Q: What does AMSET without the carriers' screening of phonons (r²SCAN's bands fitted to HSE06's, with spin-orbit coupling) give for Ag2CdNiO4 [P2/c] (temperature: 600, bands: hse06, carriers: electrons, doping: 19)?
A: The AMSET electron drift mobility at T = 600 K is 33 cm2/V·s, the second-best-axis μ_n at 600 K computed with AMSET is 31 cm2/V·s, the ratio of POP to total scattering rate for electrons in the pristine crystal at T = 600 K is 94 %, the polar optical phonon scattering rate of electrons in the pure crystal at 600 K is 60.5 per ps, the electron drift mobility μ computed using AMSET at a carrier density of 10¹⁹ cm⁻³ and 600 K is 26 cm2/V·s and the AMSET n-type conductivity at 600 K for n = 10¹⁹ cm⁻³ is 42 S/cm.

Q: What does r²SCAN+rVV10 give for cubic BAs?
A: The calculated band gap E_g is 1.33 eV.
Experimentally, it has a band gap of 1.82 eV (zincblende).

Task: estimate the PBEsol result for TiTa3C2N2 [R-3m].
Answer: B_0 331 GPa

Task: estimate the r²SCAN+U result for Mg2Ni3O8 [C2/m].
Answer: net spin moment 0.00 μB per atom

Q: What does DD-r²SCANH with spin-orbit coupling give for Li2Ga3AlAs2Te4 [P-4m2]?
A: The calculated band gap E_g is 1.72 eV.

Task: estimate the HSE06+D3 result for LiBe5NOF12 [Cm].
Answer: calculated minimum vertical gap between the valence and conduction bands 4.69 eV, density ρ 1.56 g/cm3 and formation energy with respect to competing phases 37 meV atom⁻¹

Q: What does r2SCAN give for NbGe [No. 62] (spin-orbit: if heavy)?
A: The Allen-Dynes logarithmic average frequency ω_ln (r2SCAN, any SOC correction included) is 12.8 meV, the clean-limit λ_L (r2SCAN, SOC-corrected where applicable) is 85 nm, the intrinsic coherence length ξ_0 (r²SCAN, SOC-corrected where applicable) is 14 nm, the superconducting gap variation across the Fermi surface (r2SCAN, SOC-corrected where applicable) is 19 % and the electron–phonon coupling constant times mean square phonon energy (r2SCAN, including any spin–orbit correction) is 296 meV².

Q: What does HSE06+D3 give for NF3 [P213]?
A: The formation energy per atom is -0.51 eV/atom.